When AgPt3B (space group P6/mmm) is calculated with PBEsol, the DOS within ~0.2 eV of EF is 0.335 states/eV per atom. Experiment gives FeCo (Pm-3m) an ordered moment of 2.9 μB (for Fe). When FeCo (space group Pm-3m) is calculated with PBE, the DOS within ~0.2 eV of EF is 0.713 states/eV per atom, the spin polarization near EF is -63.28 % and the largest atomic spin magnetic moment is 2.718 μB. We ran PBEsol on monoclinic ordered PbGe0.5Si2.5 (space group Cm) (-3% axial strain in the [010] direction) and found that its DOS within ~0.2 eV of EF is 0.091 states/eV per atom, its energy difference ΔE with respect to the unstrained lattice is 6.376 meV per atom and its uniaxial stress (tension positive) is -2.813 GPa. We ran optB88-vdW on trigonal hafnium ditelluride (space group P-3m1) (-4.5% axial strain in the [1-100] direction) and found that its DOS within ~0.2 eV of EF is 0.200 states/eV per atom, its mean magnitude of the group velocity on the Fermi surface is 4.499 10⁵ m/s, its energy difference ΔE with respect to the unstrained lattice is 16.52 meV per atom and its uniaxial stress (tension positive) is -3.592 GPa. When HoOs2Sn2 (space group I4/mmm) (at 1 GPa) is calculated with PBEsol (remark: doubtful), the DOS within ~0.2 eV of EF is 1.487 states/eV per atom and the spin polarization near EF is -46.26 %. When Cd3In (space group I4/mmm) (at 8 GPa) is calculated with optB88-vdW, the DOS within ~0.2 eV of EF is 0.308 states/eV per atom and the mean magnitude of the group velocity on the Fermi surface is 14.67 10⁵ m/s. When rhombohedral Nb4TiC2N3 (space group R-3m) is calculated with PBEsol (remark: doubtful), the DOS within ~0.2 eV of EF is 0.398 states/eV per atom. When orthorhombic ordered PtSi0.5Ge0.5 (space group Pmc2_1) (-0.75% axial strain in the [100] direction) is calculated with TPSS, the DOS within ~0.2 eV of EF is 0.243 states/eV per atom. When tetragonal In4GaAs2Bi3 (space group I-4m2) (in the In4GaAs2Sb3 lattice) is calculated with PBEsol (remark: doubtful), the DOS within ~0.2 eV of EF is 0.080 states/eV per atom. We ran rSCAN on tetragonal ZnPtTaZr (space group P4mm) and found that its DOS within ~0.2 eV of EF is 0.832 states/eV per atom and its mean magnitude of the group velocity on the Fermi surface is 4.176 10⁵ m/s. When tetragonal NiPtCoFe3 (space group P4mm) is calculated with PBEsol, the DOS within ~0.2 eV of EF is 1.031 states/eV per atom, the spin polarization near EF is -71.77 % and the largest atomic spin magnetic moment is 2.826 μB. We ran WC on cubic Hg2GaK (space group F-43m) and found that its DOS within ~0.2 eV of EF is 0.428 states/eV per atom and its mean magnitude of the group velocity on the Fermi surface is 8.697 10⁵ m/s. We ran revPBE on orthorhombic WHfCN (space group Pmn2_1) (in the NbWCN lattice) and found that its DOS within ~0.2 eV of EF is 0.615 states/eV per atom. We ran PBEsol on tetragonal dihafnium nitride (space group P4_2/mnm) (+1% (001) biaxial strain) and found that its DOS within ~0.2 eV of EF is 0.414 states/eV per atom, its energy difference ΔE with respect to the unstrained lattice is 4.017 meV per atom and its direction-averaged in-plane stress σip (positive for tension) is 4.253 GPa. When monoclinic Ni2PdRuSi4 (space group Pm) is calculated with PBE, the DOS within ~0.2 eV of EF is 0.247 states/eV per atom. When cubic BiCrSrBaSe6 (space group F-43m) is calculated with LAK, the DOS within ~0.2 eV of EF is 0.717 states/eV per atom, the spin polarization near EF is 11.62 % and the largest atomic spin magnetic moment is 2.989 μB.